Calculations on a scandium–hydrogen defect pair (Sc_Si–Hᵢ) in 4H-SiC (P6₃mc, No. 186) (4H structure, net charge -2, Cs-symmetric geometry) with RPBE at r²SCAN's lattice yield a mean distance from H to 3 Si neighbours (for the defect's H, 96-site cell, one k-point) of 1.845 Å.
With HSE06 ΔSCF on r²SCAN+rVV10 geometries, we obtain for a surface Si atom (bonded to 3 N, and to Cl of the adsorbate; 0.2 Å below the adsorbate-free surface's top heavy atom) beside reacted BCl3 (split into BCl2 (on N and Si) and Cl (on Si)) on beta-Si₃N₄ (0001) (clean surface) (surface concentration Γ = 0.67 nm⁻²) (remark: its lab check passed, but had no case like this; the surface is metastable, as it has a lower form; other products may be lower) a core-level Si 2p3/2 binding energy (from the vacuum level of the adsorbate-free surface, calibrated to one measured line) of 108.06 eV and a core-level Si 2p3/2 binding-energy shift (relative to the substrate's own line) of 1.25 eV.
Calculations on interstitial O near the interface of amorphous HfO2 on amorphous InGaZnO4 (1.4 Å into the amorphous InGaZnO4 from interface 1, bonded to 1 O at charge +2, bonded to 1 Ga + 3 Zn at charge -2) with DFT-r2SCAN (remark: one site in one model; the glass itself may hold the carrier; includes a wider rearrangement of the stack; the defect moves or rebonds away from this site; the same calculation in HSE06 missed its lab check) yield a transition level above valence band of amorphous InGaZnO4 (0/-2) of 1.24 eV.
With HSE06 ΔSCF on r²SCAN+rVV10 geometries, we obtain for an O atom (in C5H13AlO; bonded to C and Al, and to Si of the surface) of reacted AlMe2(OiPr) (inserted into a surface Si-O bond) on surface of dried amorphous SiO₂, with exposed Si atoms under strain and 1.4 free OH per square nanometre (surface concentration Γ = 0.69 nm⁻²) (remark: not checked against measurements; one small patch, and a learned potential made the glass; the surface is metastable, as it has a lower form; other products may be lower) a core-level O 1s binding-energy shift (relative to O bonded to C and Al in gaseous AlMe2(OiPr)) of 2.47 eV.
With transition-state theory on r²SCAN+rVV10, we obtain for the reaction Si-N + NH3 → Si-NH2 + H-N of one molecule with one Si-N bond in vitreous Si₄O₅N₂ (attack at the Si of one SiN4 unit, 1.71 Å bond taken as typical, leaving N shared by 3 Si at 113° and 129° to this bond) (remark: not checked against measurements; a learned potential made the glass; other bonds change too; rough, as the saddle's unstable mode wasn't resolved; the attacked bond doesn't fully break; no tunnelling or back reaction) a log10 of the rate per bond in s⁻¹ (in equilibrium with the gas at 1 bar, 400 °C) of -12.7 and a log10 of the rate per bond in s⁻¹ (in equilibrium with the gas at 1 bar, 900 °C) of -5.5.
With DFT (LDA), we obtain for Sc-substituted Pbca Hf₀.₅Zr₀.₅O₂ (antipolar orthorhombic), Sc/(all cations) = 6.25%, compensating O vacancy site fraction = 1.56% (epitaxial constraint: polar phase (001), biaxial strain -2%, orientation of lowest energy for this phase, 1 SQS, Hf₁₅Zr₁₅Sc₂O₆₃) (remark: not checked against measurements) a shortest edge of the pseudocubic cell of 4.896 Å, a middle edge of the pseudocubic cell of 5.083 Å and a longest edge of the pseudocubic cell of 5.197 Å.
With DFT-PBEsol, we obtain for the aluminum interstitial (Alᵢ) in zinc-blende Ge₀.₅Si₀.₅ (F4̄3m, No. 216) (ordered model, q = +1) (remark: from a small supercell, whose images affect the defect strongly) an on-site force constant of Al (in any direction) of 7.2 eV/Å².
With PBEsol on HSE06 geometries, we obtain for Pt on Zn's site in wurtzite ZnO (P63mc) (charge +1, spin 1/2, about Cs symmetry, nucleus: O with 3 Zn at 1.93 to 2.03 Å and 1 Pt at 2.03 Å, 2.03 Å from the atom with the most spin, mean of 2 alike) an isotropic ¹⁷O hyperfine coupling a of -5.59 MHz, an axial ¹⁷O hyperfine coupling b (A∥ = a + 2b) of -8.23 MHz, a quadrupole coupling eQVzz/h of ¹⁷O of -3.70 MHz and a net spin on the atom (in its Voronoi cell) of 0.050 electrons.
With r²SCAN + transition-state theory with r²SCAN vibrations, we obtain for the Hf vacancy on Si-terminated C49 HfSi2(021) (ideal cut) (remark: this method missed its lab check on pure metals' adatoms; its lowest form is Si vacancy plus Hf vacancy plus Si adatom; a lower path may exist; a lower form of the defect may exist; another, rearranged cut of this plane is lower; this ideal face wouldn't be stable in equilibrium) a log10 of the defect's own diffusion coefficient in cm²/s at 300 °C (along [100]) of -26.5, a log10 of the surface mass-transport diffusivity δD in cm³/s at 100 °C (along [100], stoichiometric crystal) of -61.3, a log10 of the surface mass-transport diffusivity δD in cm³/s at 300 °C (along [100], stoichiometric crystal) of -42.7 and a log10 of the surface mass-transport diffusivity δD in cm³/s at 400 °C (along [100], stoichiometric crystal) of -37.6.
With DFT-r2SCAN, we obtain for Mg/Si co-substituted wurtzite AlN with cation-site fractions of 8.33% Mg and 8.33% Si (0 GPa, one Al₄₀Mg₄Si₄N₄₈ quasirandom supercell, lowest of the unconstrained ferroelectric switching paths found, 48 formula units) (remark: not checked against measurements) a switching barrier of 82.8 meV per formula unit.
Calculations on a Ga atom (neighbours O at 1.82, 1.83 and 1.89 Å; H at 1.72 Å; nearest metal Ga at 3.03 Å; 1.72 Å from the defect) at an O vacancy holding one H (charge +1; as H on metal; the missing O was bonded to 1 Ga and 2 Zn; nearest metals Ga at 1.9 Å, Zn at 2.0 Å, Zn at 2.3 Å, In at 3.0 Å and Ga at 3.4 Å) in a-In–Ga–Zn–O with cation ratio In:Ga:Zn = 5:1:3 with DFT-r2SCAN (remark: not checked against measurements; a learned potential made the glass; without the cell's charged background, about 0.2 eV higher per unit of positive charge; with the core hole its sign may differ) yield an initial-state Ga 1s binding-energy shift (relative to its element's mean in the defect-free film) of 0.90 eV and an initial-state Ga 1s binding-energy shift (relative to the same atom without the defect) of 0.59 eV.
Calculations on the reaction AlH(CH3)2F* → AlH(CH3)F* + CH3* on Al/Ir-terminated IrAl(110) with RPBE//rev-vdW-DF2 (remark: this method puts whole depositions too far uphill; a bond is so stretched that an adsorbate may be little more than its pieces) yield a reaction energy (each species adsorbed separately) of -0.44 eV.
With DFT (LDA), we obtain for Al-substituted Pbca Hf₀.₅Zr₀.₅O₂ (antipolar orthorhombic), Al/(all cations) = 6.25%, compensating O vacancy site fraction = 1.56% (epitaxial constraint: polar phase (001), biaxial strain -1%, orientation of lowest energy for this phase, 1 SQS, Hf₁₅Zr₁₅Al₂O₆₃) (remark: not checked against measurements) an energy relative to the polar Pca21 film of -6.8 meV per formula unit.
With r²SCAN with semicore states, we obtain for an In atom (bonded to 5 O at 2.07 to 2.30 Å) in InGaZnO₄ (amorphous, low density, 4.75 g/cm³) (quenched, defect-free, sample ID 5) (remark: such values missed their lab check, which had only other elements; a learned potential made the glass) a quadrupole coupling C_Q of ¹¹⁵In of -234 MHz.
Calculations on interstitial Au in alpha-Al2O3 (R-3c) (net spin 0 μB at charge +1 and 1 μB at charge 0, in a metastable form at charge +1) with DFT-HSE06 (remark: one charge is never the lowest (negative U); from an extrapolated curve; such barriers missed their lab check, and real ones can be far lower) yield a classical capture barrier from the configuration-coordinate curves (electron capture at charge +1) of 0.25 eV.
With rev-vdW-DF2, we obtain for Mn(C₅H₅)(CO)₃ in the solid state (P21/c molecular crystal with 4 formula units in the primitive unit cell) a density of 1.756 g/cm³, a lattice constant along the unique axis of 6.916 Å and a lowest optical phonon wavenumber at Γ of 22 cm-1.